We ran HSE06 on a Ta_{i} center in beta-Si3N4 (space group P63/m, No. 176) (charge +1, spin 1, about S6 symmetry, nucleus: Si with 4 N at 1.71 to 1.77 Å, 2.82 Å from the atom with the most spin, mean of 6 alike) (remark: the isotropic part lacks core polarization) and found that its principal ²⁹Si hyperfine value (smallest in size) is -0.24 MHz, its principal ²⁹Si hyperfine value (middle in size) is 0.96 MHz and its principal ²⁹Si hyperfine value (largest in size) is 1.46 MHz.
When a Hf_{i} center in diamond cubic Si (space group Fd-3m, No. 227) (charge 0, spin 1, about C3v symmetry, nucleus: Si with 4 Si at 2.32 to 2.49 Å and 1 Hf at 2.47 Å, 2.47 Å from the atom with the most spin) is calculated with HSE06 (remark: the ground state is unsure; sensitive to the k-mesh; the isotropic part lacks core polarization), the principal ²⁹Si hyperfine value (smallest in size) is 6.70 MHz, the principal ²⁹Si hyperfine value (middle in size) is 7.89 MHz and the principal ²⁹Si hyperfine value (largest in size) is 7.89 MHz.
When a Mn_{Si} center in 4H-SiC (4H polytype, charge 0, spin 3/2, on the hexagonal site of Si, about C3v symmetry, nucleus: Si with 4 C at 1.87 to 1.89 Å, 3.12 Å from the atom with the most spin, mean of 3 alike) is calculated with HSE06 (remark: may be spin-contaminated; the isotropic part lacks core polarization), the principal ²⁹Si hyperfine value (smallest in size) is -13.4 MHz, the principal ²⁹Si hyperfine value (middle in size) is -13.9 MHz and the principal ²⁹Si hyperfine value (largest in size) is -16.8 MHz.
We ran HSE06 on a Cu_{Si} center in quartz (SiO2) (space group P3221, No. 154) (charge -1, spin 1, about C2 symmetry, nucleus: Si with 4 O at 1.58 to 1.63 Å, 3.14 Å from the atom with the most spin, mean of 2 alike) (remark: the isotropic part lacks core polarization) and found that its principal ²⁹Si hyperfine value (smallest in size) is 0.07 MHz, its principal ²⁹Si hyperfine value (middle in size) is 0.83 MHz and its principal ²⁹Si hyperfine value (largest in size) is -1.80 MHz.
We ran HSE06 on a vacancy of O next to interstitial H in HfSiO4 (space group I41/amd) (charge -2, spin 1/2, about C1 symmetry, nucleus: Si with 3 O at 1.70 to 1.72 Å, 2.7 Å from the atom with the most spin) (remark: the isotropic part lacks core polarization) and found that its principal ²⁹Si hyperfine value (smallest in size) is 37.9 MHz, its principal ²⁹Si hyperfine value (middle in size) is 55.6 MHz and its principal ²⁹Si hyperfine value (largest in size) is 60.4 MHz.
When the B_{Ge}–H_{i} center in zinc-blende Si0.5Ge0.5 (an ordered alloy, charge -1, spin 1/2, about C3v symmetry, nucleus: Si with 1 B at 2.05 Å and 3 Ge at 2.40 to 2.44 Å, 4.05 Å from the atom with the most spin, mean of 3 alike) is calculated with HSE06 (remark: this charge is never the stable one; probably depends on the cell's size; the isotropic part lacks core polarization), the principal ²⁹Si hyperfine value (smallest in size) is 7.40 MHz, the principal ²⁹Si hyperfine value (middle in size) is 9.00 MHz and the principal ²⁹Si hyperfine value (largest in size) is 9.31 MHz.